Task: estimate the LDA (SIESTA, on a learned potential's structure, single-ζ, transmission mesh ang: 180) result for a Σ19(116) grain boundary in Cu with S at interstitial site 1, substitutional S at the loose site and a vacancy at the tight site.
Answer: area-specific resistance (ASR) 0.5867 fΩ m²

Task: estimate the LDA (SIESTA, relaxed, single-ζ, mesh ang: 36, transmission mesh ang: 180) result for the Co Σ5(210) GB with B inserted into cavity 1.
Answer: area-specific resistance (ASR) 0.4982 fΩ m²

Task: estimate the HSE06 + spin-orbit coupling result for Ga for Si in the film (site 5, with 7 Ti and 1 Si as neighbours) at a contact of amorphous Ti0.50Si0.50 on Si, sample 9.
Answer: ΔE_seg (bulk reference) -0.837 eV and electron Schottky barrier shift ΔφBn 0.00402 eV

Q: What does PET-MAD (a learned potential) give for the Ir Σ5(210) GB with two S interstitials (sites 1 and 2)?
A: The average segregation energy per defect is -1.66 eV and the grain boundary excess volume is 2.27 Å.

Q: What does a tunnelling model on r²SCAN (VASP, relaxed) give for the B_Si point defect in layer 2 of Si0.5Ge0.5/a-Ni0.50(Si,Ge)0.50 interface sample 4 (site 4, coordination environment: 1 Ni, 2 Ge, 2 Si)?
A: The base-10 logarithm of the contact resistivity in Ω·cm² is -9.25.

Task: estimate the r²SCAN (CP2K, on a learned potential's structure) result for the Rh Σ5(210) GB with two F interstitials (sites 1 and 2).
Answer: area-specific resistance (ASR) 1.159 fΩ m²

Task: estimate the PET-MAD (a learned potential) result for a Σ5(210) boundary in rhodium with S occupying interstice 1 and F occupying interstice 2.
Answer: average segregation energy per defect -1.82 eV, boundary energy γ -2.24 J/m^2 and grain boundary excess volume 1.64 Å

Q: What does PET-MAD (a learned potential) give for a Σ5(310) grain boundary in W with B in hole 1 and B in hole 2?
A: The average segregation energy per defect is -3.09 eV and the grain boundary excess volume is 0.873 Å.

Q: What does PET-MAD (a learned potential) give for oxygen on a monolayer of Rh on Rh on Ru(0001) at +1% strain?
A: The O adsorption energy at 1/4 ML coverage is -3.09 eV, the differential Ead of O (θ from 1/4 to 1/2 ML) is -2.57 eV, the differential O adsorption energy from 1/2 to 1 ML is -1.60 eV and the vertical vibrational frequency of oxygen at a coverage of 1/4 monolayer is 489 cm-1.

Q: What does PET-MAD (a learned potential) give for O* on the Au(111)-supported Os monolayer?
A: The O adsorption energy at 1/4 ML coverage is -5.43 eV, the differential Ead of O (θ from 1/4 to 1/2 ML) is -4.00 eV, the differential O adsorption energy from 1/2 to 1 ML is -3.04 eV and the vertical vibrational frequency of oxygen at a coverage of 1/4 monolayer is 349 cm-1.

Q: What does r²SCAN (VASP, relaxed, spin orbit: False) give for Sb for Si in the film (site 2, with 3 Ti and 2 Si as neighbours) at a contact of amorphous Ti0.33Si0.67 on Si, sample 3?
A: The ΔE_seg (bulk reference) is -1.40 eV, the electron Schottky barrier shift ΔφBn is -0.123 eV and the dopant-induced volume change is 5.36 Å³.

Q: What does PET-MAD (a learned potential) give for O adsorbed on monolayer Tc on Ti/Ru(0001)?
A: The O adsorption energy at 1/4 ML coverage is -4.66 eV, the differential Ead of O (θ from 1/4 to 1/2 ML) is -4.02 eV, the differential O adsorption energy from 1/2 to 1 ML is -3.93 eV and the vertical vibrational frequency of oxygen at a coverage of 1/4 monolayer is 540 cm-1.